Q: What does PBEsol give for NaYIn2I6 (space group R3)?
A: The mean electron mass is 1.39 m_e.